Calculated properties

When Fe<sub>2</sub>WCSn (P4/mmm) (using the Fe<sub>2</sub>CrCSn cell parameters) is calculated with HSE06 hybrid DFT, the DOS within ~0.2 eV of E<sub>F</sub> is 0.269 states/eV per atom, the spin polarization near E<sub>F</sub> is -65.89 %, the Hill-averaged shear modulus G<sub>H</sub> is 88.39 GPa, the VRH Young's modulus is 215.7 GPa, the second-order elastic constant C<sub>11</sub> is 256.8 GPa and the second-order elastic constant C<sub>12</sub> is 78.94 GPa.
When Cr<sub>5</sub>Si (P-3m1) is calculated with GGA-PBEsol, the DOS within ~0.2 eV of E<sub>F</sub> is 0.778 states/eV per atom.
When URhIn (P-62m) (+1.5% biaxial strain parallel to (0001), zero out-of-plane strain) is calculated with GGA-PBEsol, the DOS within ~0.2 eV of E<sub>F</sub> is 2.160 states/eV per atom, the spin polarization near E<sub>F</sub> is 58.58 %, the max. atomic spin moment m<sub>s</sub> is 1.778 μ_B, the strain energy is 7.727 meV per atom and the direction-averaged in-plane stress σ<sub>ip</sub> (positive for tension) is 3.699 GPa.
We ran HSE06 hybrid DFT on WMn<sub>2</sub>Zn (P4/mmm) and found that its DOS within ~0.2 eV of E<sub>F</sub> is 0.408 states/eV per atom, its spin polarization near E<sub>F</sub> is 35.34 % and its max. atomic spin moment m<sub>s</sub> is 3.914 μ_B.
We ran MS0 on Nb3CrAl2Ge2 (P3m1) (remark: not the ground state) and found that its DOS within ~0.2 eV of E<sub>F</sub> is 0.536 states/eV per atom, its spin polarization near E<sub>F</sub> is -2.73 % and its max. atomic spin moment m<sub>s</sub> is 3.467 μ_B.
We ran HSE06 hybrid DFT on BaCu<sub>2</sub>Si (R3m) and found that its DOS within ~0.2 eV of E<sub>F</sub> is 0.422 states/eV per atom and its avg. Fermi velocity v<sub>F</sub> is 4.988 10⁵ m/s.
When ε-iron (uniaxially strained by +3% along [1-100], zero transverse strain) is calculated with GGA-PBEsol, the DOS within ~0.2 eV of E<sub>F</sub> is 1.216 states/eV per atom, the avg. Fermi velocity v<sub>F</sub> is 3.574 10⁵ m/s, the strain energy is 15.79 meV per atom and the uniaxial stress σ (positive in tension) is 16.30 GPa.
We ran GGA-PBEsol on PtAuSb2 (P-3m1) (on the lattice of PtAuBi2) and found that its DOS within ~0.2 eV of E<sub>F</sub> is 0.482 states/eV per atom and its avg. Fermi velocity v<sub>F</sub> is 6.078 10⁵ m/s.
We ran r2SCAN meta-GGA on MgZnGa (P6<sub>3</sub>/mmc) and found that its DOS within ~0.2 eV of E<sub>F</sub> is 0.296 states/eV per atom.
We ran HSE12 on Re<sub>3</sub>Ir (Pm-3m) and found that its DOS within ~0.2 eV of E<sub>F</sub> is 0.459 states/eV per atom and its avg. Fermi velocity v<sub>F</sub> is 8.581 10⁵ m/s.
We ran optB88-vdW on TaRu<sub>3</sub> (Pm-3m) and found that its DOS within ~0.2 eV of E<sub>F</sub> is 1.146 states/eV per atom, its avg. Fermi velocity v<sub>F</sub> is 4.788 10⁵ m/s, its Hill-averaged shear modulus G<sub>H</sub> is 129.8 GPa, its VRH Young's modulus is 338.2 GPa, its second-order elastic constant C<sub>11</sub> is 397.9 GPa and its second-order elastic constant C<sub>12</sub> is 230.5 GPa.
We ran MGGAC on Fe5PtCoNi3 (P4mm) (+1.6% biaxial strain in the (001) plane) and found that its DOS within ~0.2 eV of E<sub>F</sub> is 0.644 states/eV per atom, its spin polarization near E<sub>F</sub> is -61.38 % and its max. atomic spin moment m<sub>s</sub> is 3.089 μ_B.
We ran optB88-vdW on Ca<sub>3</sub>Y (Cmmm) and found that its DOS within ~0.2 eV of E<sub>F</sub> is 1.935 states/eV per atom and its avg. Fermi velocity v<sub>F</sub> is 1.429 10⁵ m/s.
We ran r2SCAN meta-GGA on Hf3Ru (Pm-3n) and found that its DOS within ~0.2 eV of E<sub>F</sub> is 1.132 states/eV per atom.
When Nb<sub>5</sub>Ru (P4/mmm) ((001) biaxial strain, ε = +2%) is calculated with SCAN+rVV10, the DOS within ~0.2 eV of E<sub>F</sub> is 0.748 states/eV per atom.
When PdNiSn<sub>2</sub> (P2<sub>1</sub>/m) (6 GPa) is calculated with HSE06 hybrid DFT, the DOS within ~0.2 eV of E<sub>F</sub> is 0.216 states/eV per atom.